Within PBEsol, Cs2ReF6 [No. 164] (+1.5% equibiaxial strain in (0001)) is found to have a largest local magnetic moment (spin contribution) of 2.458 μ_B, a strain-induced change in total energy of 0.702 meV per atom and an avg. in-plane stress (+ = tension) of 0.663 GPa.
Within r2SCAN, Li6PO5Br [F-43m] is found to have an electron effective mass of 0.58 m0.
Cd3Hg3Se5Te [No. 156] was studied in PBEsol, where its formation enthalpy equals -0.35 eV/atom.
Zr2CoNiSi2 [No. 166] was studied in r2SCAN+rVV10, where its average volume per atom equals 16.6 Å^3/atom.
Within r2SCAN+D3(BJ), Te2O2SeS [Pm] (+1% biaxial strain in the (001) plane) is found to have a directional harmonic mean hole mass ⟨1/m_h*⟩⁻¹ of 0.714 m0, a median photon energy of the optical transitions of 4.142 eV, a strain-induced change in total energy of 0.983 meV per atom and an avg. in-plane stress (+ = tension) of 0.856 GPa.
Within TASK, Mn3Al2B2 [No. 65] (opposite spins on successive (100) layers) is found to have a magnetic moment per atom of 0.00 μ_B/atom.
K2ZrF6 [No. 189] was studied in PBEsol+SOC, where its electron effective mass equals 2.57 m0.
CS2 [No. 60] was studied in vdW-DF3-opt2 (remark: doubtful), where its electron effective mass equals 1.71 m0.
Ca3Mg2Cu2P4 [P-3m1] was studied in EV93, where its electron effective mass equals 0.69 m0.
Pd3S [No. 63] (uniaxial strain ε = -3% along [100]) was studied in HISS, where its average volume per atom equals 15.6 Å^3/atom.
K2AgAuCl5F [No. 42] was studied in r2SCAN, where its calculated smallest direct gap equals 0.673 eV.
Within r2SCAN+rVV10, Ti3V2N4 [No. 12] (at 4 GPa) is found to have a density of states within about 0.2 eV of the Fermi energy of 0.266 states/eV per atom.